Calculated properties

vdW-DF-cx run on ZrMoN2 [P-6m2], -0.5% biaxial strain in the (0001) plane finished: density of states within about 0.2 eV of the Fermi level = 0.380 states/eV per atom, mean Fermi velocity = 4.498 10⁵ m/s, energy relative to the unstrained cell = 1.121 meV/atom, mean in-plane stress, positive in tension = -2.959 GPa
DFT (PBEsol) run on NiSi [Pmmn] finished: density of states within about 0.2 eV of the Fermi level = 0.290 states/eV per atom, mean Fermi velocity = 5.588 10⁵ m/s
WC run on ordered ZrS0.5SeTe0.5, atomically thin sheet, biaxial strain ε∥ = +2% (remark: doubtful) finished: density of states within about 0.2 eV of the Fermi level = 0.074 states/eV per atom
WC run on MgAl2CGe [P3m1], under an applied pressure of 4.5 GPa finished: density of states within about 0.2 eV of the Fermi level = 0.161 states/eV per atom
DFT-LDA run on Co2InSb [P21], [001] axis strained uniaxially by -1.5% (remark: doubtful: the average over energy may be far from the value at the Fermi level itself, and can even change the other way) finished: density of states within about 0.2 eV of the Fermi level = 0.632 states/eV per atom
r2SCAN meta-GGA run on BaCd4La [F-43m] finished: density of states within about 0.2 eV of the Fermi level = 0.623 states/eV per atom
DFT (PBEsol) run on ZrTi2PdSi4 [Pm] finished: density of states within about 0.2 eV of the Fermi level = 0.646 states/eV per atom
RPBE run on PbSi4CGe4 [Imm2], (001) in-plane biaxial strain of +3%, no out-of-plane cell relaxation (remark: doubtful) finished: density of states within about 0.2 eV of the Fermi level = 0.107 states/eV per atom
DFT (PBEsol) run on WCrO6 [P4/mmm], under an applied pressure of 3 GPa finished: density of states within about 0.2 eV of the Fermi level = 0.421 states/eV per atom
DFT (PBEsol) run on TiTa2Si6 [C222] finished: density of states within about 0.2 eV of the Fermi level = 0.236 states/eV per atom
DFT (PBEsol) run on Ti2NbN3 [P-3m1], +0.8% isotropic strain within the (0001) plane finished: density of states within about 0.2 eV of the Fermi level = 0.440 states/eV per atom, energy relative to the unstrained cell = 1.889 meV/atom, mean in-plane stress, positive in tension = 4.145 GPa
DFT (PBEsol) run on ordered Hf0.5Zr0.5N [P4/mmm] finished: density of states within about 0.2 eV of the Fermi level = 0.299 states/eV per atom, mean Fermi velocity = 10.45 10⁵ m/s, shear modulus (Hill average) = 169.0 GPa, Young's modulus (Hill average) = 422.2 GPa, elastic constant C11 = 502.3 GPa, elastic constant C12 = 238.5 GPa